Computed values

When cubic Ti-V-Rh-Al compound TiVRhAl in #216 is calculated with DFT (r2SCAN), the opposite-spin valence band edge below the VBM is 0.44 eV and the opposite-spin conduction band edge above the CBM is 0.13 eV.
We ran DFT (r2SCAN) on monoclinic rubidium thallium scandium fluoride (RbTl2ScF6) in #14 and found that its Bader volume averaged over Rb sites is 25.6 Å^3, its Bader volume averaged over Tl sites is 31.0 Å^3, its Bader volume averaged over Sc sites is 8.1 Å^3 and its Bader volume averaged over F sites is 16.3 Å^3.
When orthorhombic Ba6Mn5OS15 in #20 is calculated with DFT (r2SCAN), the conduction-band effective mass is 3.40 mₑ.
When monoclinic C10H24Cl2GeP2 in #15 is calculated with r2SCAN+rVV10, the normalized first moment of the occupied H 1s projected density of states about the VBM is -5.36 eV, the 3p-projected electron count per Cl site in the occupied bands is 5.6 and the normalized first moment of the occupied Cl 3p projected density of states about the VBM is -1.41 eV.
We ran DFT (r2SCAN) on LaNb2Ge2 in I4/mmm and found that its color coordinate L* is 78, its a* (CIELAB colour) is 0.00, its color parameter b* is 3 and its CIELAB chroma C* is 3.
We ran DFT (r2SCAN) on tetragonal strontium platinum sulfide (SrPt2S3) in #92 and found that its 5d-projected electron count per Pt site in the occupied bands is 8.7, its normalized first moment of the occupied Pt 5d projected density of states about the VBM is -2.87 eV, its 3p-projected electron count per S site in the occupied bands is 4.7 and its normalized first moment of the occupied S 3p projected density of states about the VBM is -3.49 eV.
When orthorhombic La-Ni-Zn compound La2NiZn5 in #63 is calculated with DFT (r2SCAN), the imaginary dielectric function ε2 (interband only) at 0.5 eV is 106, the imaginary dielectric function ε2 (interband only) at 0.75 eV is 76, the imaginary dielectric function ε2 (interband only) at 1 eV is 55, the imaginary dielectric function ε2 (interband only) at 1.25 eV is 38, the imaginary dielectric function ε2 (interband only) at 1.5 eV is 23 and the imaginary dielectric function ε2 (interband only) at 2 eV is 17.
When Na4GeS4 in P-421c is calculated with DFT (r2SCAN), the ΔE_hull is 0.0 meV/atom, the cohesive energy per atom is 3.36 eV per atom and the calculated density is 2.39 g/cc.
When trigonal Ta2CSe2 in #164 is calculated with r2SCAN+rVV10, the unscreened free-electron (Drude) plasma energy is 3.25 eV, the lowest principal unscreened plasma frequency is 0.71 eV, the energy of the lowest plasmon mode is 22.07 eV, the total solar absorptance of an opaque surface is 52 %, the luminous transmittance of a 10 nm thick film is 48 % and the hyperbolic window width is 0.00 eV.
We ran DFT (r2SCAN) on Ca3Mg3Ga8 in Immm and found that its 3d-projected local density of states at the Fermi level per eV per calcium atom is 0.28, its 4s-projected local density of states at the Fermi level per eV per gallium atom is 0.048 and its 4p-projected local density of states at the Fermi level per eV per gallium atom is 0.28.
When ErNiO3 in P21/c is calculated with hybrid DFT (HSE06) (remark: 4f levels left out), the calculated band gap is 1.16 eV.
We ran DFT (r2SCAN) on tetragonal manganese rhodium sulfide (MnRh5S) in #123 and found that its electric field gradient Vzz at Mn is -0.72 ×10²¹ V/m², its ηQ(Mn) is 0.00, its magnitude of the Mn quadrupole coupling constant is 5.75 MHz, its max. NQR freq. (Mn) is 1.72 MHz, its electric field gradient Vzz at S is 2.43 ×10²¹ V/m² and its ηQ(S) is 0.00.
We ran hybrid DFT (HSE06) on orthorhombic barium manganese protactinium sulfide (Ba2MnPaS5) in #36 and found that its calculated minimum direct band gap is 1.63 eV.
When PdCu2Ga8 in C2/m is calculated with DFT (r2SCAN), the DOS at EF is 0.33 per eV per atom.
When CaNiPuS3 in Cmcm is calculated with DFT (r2SCAN), the calculated band gap is 0.00 eV.
We ran DFT (r2SCAN) on orthorhombic Th4Sb3N4 in #38 and found that its reflectivity at 450 nm is 36 %, its reflectivity at 550 nm is 43 %, its reflectivity at 633 nm is 34 % and its reflectivity at 650 nm is 32 %.
We ran hybrid DFT (HSE06) on C3H4KN3O4 in C2/m and found that its calculated minimum direct band gap is 6.05 eV and its calculated Eg^SOC is 5.97 eV.
We ran DFT (r2SCAN) on BaRhIn6 in P4/mmm and found that its 5d-projected local density of states at the Fermi level per eV per barium atom is 0.44, its 4d-projected local density of states at the Fermi level per eV per rhodium atom is 0.38, its 5s-projected local density of states at the Fermi level per eV per indium atom is 0.040 and its 5p-projected local density of states at the Fermi level per eV per indium atom is 0.30.
We ran DFT (r2SCAN) on tetragonal lanthanum rhodium boride (LaRh2B2) in #139 and found that its 2p-projected electron count per B site in the occupied bands is 2.3 and its centre of gravity of the occupied B 2p states with respect to the Fermi energy is -3.55 eV.
When orthorhombic Sc-Rh-Zn compound Sc5Rh6Zn in #71 is calculated with DFT (r2SCAN), the average Bader charge of Sc is 1.57 e, the average Bader charge of Rh is -1.34 e and the average Bader charge of Zn is 0.21 e.
When Ba10N5Cl4F in R-3m is calculated with r2SCAN+rVV10, the m* of holes parallel to the (001) plane is 2.6 mₑ.
When tetragonal mercury protactinium chloride (Hg2PaCl5) in #139 is calculated with r2SCAN+rVV10, the μ_0M_s is 0.028 T and the Fermi-level spin polarization is 94 %.
We ran DFT (r2SCAN) on trigonal CaCrTeO6 in #163 and found that its average Bader charge of Ca is 1.69 e, its average Bader charge of Cr is 2.08 e, its average Bader charge of Te is 3.41 e and its average Bader charge of O is -1.20 e.
We ran r2SCAN+U on tetragonal magnesium manganese oxide (MgMn2O4) in #88 and found that its conduction-band effective mass is 1.70 mₑ.